| Crystal | Symmetry | System | Functional | Remark | Result |
|---|---|---|---|---|---|
| BCl$_{3}$ on a (2×2)-O overlayer at hcp hollows on Ru(0001), θ_O = 1/4 ML | - | coverage 0.99 per nm², reacted: split into BCl2 (on O and Ru) and Cl (on Ru), 1 B-Cl bond opened | vdW-DF2 | not checked against measurements; other products may be lower | energy of reactive adsorption from the gas phase, negative for exothermic adsorption -2.14 eV |
| the aqueous cleavage of the Ga-O bond of [Ga(OH)3-OSi(OH)3]⁻ (a cluster model of a silicate of Ga) by HF with H3O⁺ | - | 3 further explicit waters, etchant at 1 mol/L, its parts already together, a path on which the metal first binds the new group | ωB97M-V/SMD//B3LYP-D4 | this method missed its lab check; includes the metal's uptake of water; the metal may hold too few waters; forms with a further bridge, which can be much lower, were left out | relative Gibbs energy of the post-reaction complex (25 °C, separated reactants as zero) -50.0 kJ/mol |
| β-Si$_{3}$N$_{4}$(0001) surface with 6.0 NH$_{2}$/nm² and 6.0 NH/nm² | - | reaction N-H* + N-SiH3* → (N)2SiH2* + H2 (later ligand exchange; following N-H* + SiH3(NiPr2) → N-SiH3* + HNiPr2; the grafted Si is bonded to one NH of the surface), 1.50 nm² cell | RPBE//r2SCAN+rVV10 | r2SCAN+rVV10 missed its lab check on barriers | E$_{a}$ 2.46 eV; reverse barrier from the adsorbed products 2.20 eV |
| indium monophosphide (InP) | - | $\mathrm{H_{i}}$-$\mathrm{V_{In}}$ complex, in its lowest form at each charge | HSE06 | - | lowest eigenvalue of the elastic dipole tensor in charge state -1, with the Fermi level at the VBM (positive for lattice expansion) -4.8 eV; second-largest principal value of the elastic dipole tensor P$_{ij}$ at q = -1 with the Fermi level at the valence band edge (positive sign for expansion) -3.1 eV; maximum eigenvalue of the elastic dipole tensor P$_{ij}$ for q = -1 and E$_{F}$ = E$_{VBM}$ (positive = expansive) -1.7 eV |
| InGaZnO4 | P2/m | Au on Ga's site, Ga and Zn ordered in rows, charge +1, spin 1/2, about Cs symmetry, nucleus: In with 6 O at 2.13 to 2.23 Å, 4.85 Å from the atom with the most spin, mean of 2 alike | HSE06 | the isotropic part lacks core polarization | principal ¹¹⁵In hyperfine coupling constant of smallest magnitude -4.08 MHz; principal ¹¹⁵In hyperfine coupling constant of intermediate magnitude -4.87 MHz; largest-magnitude principal value of the ¹¹⁵In hyperfine tensor -4.96 MHz |
| H-precovered AlN(0001), reaction site excepted | - | reaction GaCH3(g) + NH2* → NH(GaH(CH3))* (insertion in a surface bond) at a surface Al atom, H on three top atoms in four, a neighbouring Al bears H, 1.00 nm² cell | RPBE//r2SCAN+rVV10 | not checked against measurements; a higher saddle may lie on the way; an electron probably moves on adsorption; the surface has already gained unpaired spins; the surface rearranged as it relaxed | activation barrier relative to the adsorbed state 0.91 eV |
| isolated neutral He–Ne diatomic system | - | lowest electronic state found, spin-unrestricted | scalar-relativistic r2SCAN | - | N↑ − N↓ at 0.25 Å separation 0.00; N↑ − N↓ at 0.3 Å separation 0.00; N↑ − N↓ at 0.35 Å separation 0.00; N↑ − N↓ at 0.4 Å separation 0.00; N↑ − N↓ at 0.45 Å separation 0.00; N↑ − N↓ at 0.5 Å separation 0.00 |
| short-circuited TiN(111)/wz-Al$_{0.67}$Sc$_{0.33}$N(0001)/TiN(111) heterostructure with each electrode terminated by its Ti plane | - | 8 cation planes thick, ordered alloy with zigzag chains of the rarer cation, at -2% biaxial strain, rock-salt TiN strained to fit the film, abrupt single-domain model | r2SCAN+rVV10 | not checked against measurements; the electrode is strained by up to 7.5% | E$_{⊥}$ in the film (normal to the film plane, negative if opposing P) 6.7 MV/cm |
| gas-phase reaction InH2(CF3) → InH(CF3) + H | - | - | a collision-limit estimate on CCSD(T)//PBE0-D3(BJ) | not checked against measurements | log10 of the upper limit to the high-pressure-limit rate constant (s⁻¹) at 200 °C -16.5; log10 of the upper limit to the high-pressure-limit rate constant (s⁻¹) at 300 °C -10.7; log10 of the upper limit to the high-pressure-limit rate constant (s⁻¹) at 400 °C -6.7 |
| hexagonal molybdenum monophosphide (MoP) | P-6m2 | solute Al atoms, rich limits set by the pure elements or spontaneous vacancies, ignoring other compounds | PBEsol on r2SCAN geometries | not checked against measurements | equilibrium E$_{a}$ for interstitial diffusion from the ground-state site, Mo-rich 5.59 eV; equilibrium E$_{a}$ for interstitial diffusion from the ground-state site, P-rich 5.05 eV |
| CrB-type nickel monoboride | - | - | RPBE | not checked against measurements | square of the intraband plasma energy along the a axis 15.9 eV²; (ħω_p,b)² 23.3 eV²; squared Drude plasma frequency (ħω_p)² along c 27.6 eV² |
| the reaction CH2CH* → C2H2* + H* on Al-terminated RuAl(100) | - | - | rev-vdW-DF2 | - | d$_{TS}$(C-H), breaking bond 1.85 angstrom; modulus of the imaginary harmonic frequency of the transition structure on a rigid slab 554 cm^-1; q$_{ads}$(TS), net Bader charge -2.25 e; zero-point energy contribution to the forward activation barrier -0.16 eV |
| monoclinic (P21/c) HfO2 with La on 3.12% of the cation sites, Gd on 3.12% of the cation sites and compensating vacancies on 1.56% of the O sites | - | stress-free, one quasi-random Hf30LaGdO63 cell | HSE06 | not checked against measurements | mean electronic dielectric constant 4.23 |
| gaseous SCl | - | name: sulfur monochloride | r2SCAN-D4//ωB97X-D3(BJ) | this method's mean absolute error is over its lab check's limit | EA_ad 2.34 eV |
| two-dimensional SnSe monolayer with the SnS-type lattice | - | at +1% biaxial strain, relaxed from a polar start | PBEsol | not checked against measurements | E$_{VBM}$ − E$_{vac}$ (top side) -4.304 eV; conduction band edge with respect to the vacuum level above the slab -3.568 eV |
| gaseous BH2Br | - | name: bromoborane | binary-encounter-Bethe (BEB) theory on Hartree-Fock orbitals with an ωB97M-V threshold | not checked against measurements | total electron-impact ionization cross section at 100 eV 6.17 Å²; total electron-impact ionization cross section at 200 eV 4.64 Å²; total electron-impact ionization cross section at 500 eV 2.61 Å²; total electron-impact ionization cross section at 1000 eV 1.55 Å² |
| rock salt Al0.67Sc0.33N with Zn on 4.17% of the cation sites and Ti on 4.17% of the cation sites | - | stress-free, one quasi-random Al28Sc16Ti2Zn2N48 cell | PBEsol | not checked against measurements | cell length a 4.228 angstrom |
| fully strained In$_{0.5}$Ga$_{0.5}$P on (001) GaAs | - | mean line of the regular Ga atoms inside the In0.5Ga0.5P in a stack | PBEsol ΔSCF on HSE06 geometries | one small model of the interface; the alloy is an ordered stand-in; includes this model's interface dipole | Ga 2p binding energy relative to gas-phase GaCl$_{3}$ (solid referenced to the GaAs valence band maximum, gas to the vacuum level) -9.00 eV |
| reaction 5 Ni(tmeda)Cl2(g) + 3 AlI3(g) → Ni5Al3(s) + 4 tmeda(g) + 2 C2H2(g) + 2 HCN(g) + 9/2 I2(g) + 10 HCl(g) | - | tmeda: tetramethylethylenediamine | optB88-vdW//rev-vdW-DF2 | this method missed its lab check, putting depositions too far uphill | reaction energy (electronic) 17.60 eV; free energy change of the reaction at 200 °C, 1 bar of each gas 5.11 eV; free energy change of the reaction at 300 °C, 1 bar of each gas 2.90 eV; free energy change of the reaction at 400 °C, 1 bar of each gas 0.70 eV |
| amorphous silicon oxycarbide with 9% C and no H (modelled as Si42C10O64) | - | one triplet O2 molecule, at one cell's lowest site, centred 3.08 Å from the nearest atom of the undisturbed glass, closest contact O to O 3.02 Å | PBE0-D3(BJ) on r2SCAN+rVV10 geometries | not checked against measurements; the glass is a bond-switching model; the search can miss sites where the gas takes an electron or reacts | solution energy E$_{sol}$ (gas-phase reference, negative = bound) -0.21 eV |
| diamond-cubic Ge | Fd-3m | Pt on Ge's site, neutral, 1e20 defects/cm³ | HSE06 (partly with r2SCAN force constants) + T-matrix and Boltzmann transport | the same calculation in r2SCAN missed its lab check; rough, as its electronic state depends on the k-points; rough, as an atom is too loosely held to be harmonic; the force constants are rough | phonon thermal conductivity at 300 K with the defect's mass mismatch but unchanged force constants 43.4 W/(m K); κ$_{L}$ (300 K, defect IFC perturbation only) 20.4 W/(m K) |
| pristine bixbyite In$_{2}$O$_{3}$(111) | - | etch step HCl(g) → Cl (on 2 In) + H (on 1 O) (HCl splitting its H-Cl bond, starting over In and O), 1.78 nm² cell | r2SCAN+rVV10 | - | energy of the highest occupied state of the initial slab, referenced to vacuum -6.52 eV; position of the slab's lowest empty level prior to reaction, with the vacuum level set to zero -5.13 eV; Δμ$_{z}$ per cell (surface with adsorbed products − initial surface, z pointing out of the surface) 0.03 e Å |
| V_O near the a-ZrO$_{2}$/a-Al$_{2}$O$_{3}$ interface | - | 2.0 Å into the amorphous Al2O3 from interface 2, at a site bonded to 3 Al + 1 Zr, Fermi level at the VBM of amorphous ZrO2, against O2 molecules | HSE06 | one site in one model; includes a wider rearrangement of the stack; not converged with the cell's size; a lower structure may be missing; not checked against measurements | E$_{form}$(q = +2) -1.87 eV |
| dissociation of adsorbed SiCl$_{2}$SiCl$_{3}$ into adsorbed SiCl$_{3}$ and SiCl$_{2}$ on the Si-terminated NbSi$_{2}$(10-12) surface | - | - | harmonic transition-state theory on RPBE//rev-vdW-DF2 | the saddle has no imaginary mode on a rigid slab | log10 k$_{f}$(200 °C) in s⁻¹ 4.6; log10 k$_{f}$(300 °C) in s⁻¹ 5.9; log10 k$_{f}$(400 °C) in s⁻¹ 6.9; 300 °C reverse rate constant per site at unit coverages, log10(k/s⁻¹) 3.4 |